1. MnInCu2Se4 (I-42m, no. 121): DFT (LDA) density of electronic states g(E) within roughly 0.2 eV on either side of the Fermi level 0.339 states/eV per atom, spin polarization near the Fermi level 97.60 %, maximum spin magnetic moment on a single atom 3.805 μ_B
2. PdZrP (P-62m, no. 189): DFT-PBEsol density of electronic states g(E) within roughly 0.2 eV on either side of the Fermi level 0.672 states/eV per atom, G_VRH 80.03 GPa, modulus of elasticity (Hill average) 209.1 GPa, C11 277.0 GPa, C12 136.6 GPa, C13 132.4 GPa
3. Ga2PtRhTi2 (P-6m2, no. 187), biaxial ε∥ = +1.6%, (0001) plane: BLYP density of electronic states g(E) within roughly 0.2 eV on either side of the Fermi level 0.590 states/eV per atom, ΔE vs. the undeformed cell 6.333 meV per atom, avg. in-plane stress (+ = tension) 3.975 GPa
4. Mg3TaPd4 (P4/mmm): DFT-HSE06 density of electronic states g(E) within roughly 0.2 eV on either side of the Fermi level 0.361 states/eV per atom
5. InPt2Zn (Pmm2, no. 25): DFT-PBEsol density of electronic states g(E) within roughly 0.2 eV on either side of the Fermi level 0.268 states/eV per atom, mean Fermi velocity ⟨vF⟩ 10.55 10⁵ m/s
6. AuInTe4 (C2/m): MS-B86bl density of electronic states g(E) within roughly 0.2 eV on either side of the Fermi level 0.453 states/eV per atom
7. Zr2S3Te (P3m1), +1% biaxial strain in the (0001) plane: DFT (LDA) density of electronic states g(E) within roughly 0.2 eV on either side of the Fermi level 0.252 states/eV per atom
8. HfCuGa (P-6m2): DFT-HSE06 density of electronic states g(E) within roughly 0.2 eV on either side of the Fermi level 0.195 states/eV per atom, G_VRH 89.15 GPa, modulus of elasticity (Hill average) 218.1 GPa, C11 249.2 GPa, C12 83.38 GPa, C13 77.33 GPa
9. Al2Co3Sc (P4/mmm, no. 123): DFT (LDA) density of electronic states g(E) within roughly 0.2 eV on either side of the Fermi level 0.530 states/eV per atom
10. Al4CuSi (R-3m, no. 166), constrained to the PtAl4Si lattice: DFT-PBEsol density of electronic states g(E) within roughly 0.2 eV on either side of the Fermi level 0.320 states/eV per atom
11. fluorite-type Ga2Pt, uniaxial strain ∥ [001]: -1%: TPSS density of electronic states g(E) within roughly 0.2 eV on either side of the Fermi level 0.385 states/eV per atom, mean Fermi velocity ⟨vF⟩ 10.48 10⁵ m/s, ΔE vs. the undeformed cell 0.226 meV per atom, σ (uniaxial, tension positive) -0.403 GPa
12. IrGe (P213): DFT (LDA) density of electronic states g(E) within roughly 0.2 eV on either side of the Fermi level 0.174 states/eV per atom